Compound & Symmetry & System & Method & Specific surface energy [J/m2] \\
\hline
Zr4Sb3 & I-43d & (211) surface & r2SCAN meta-GGA & 1.28 \\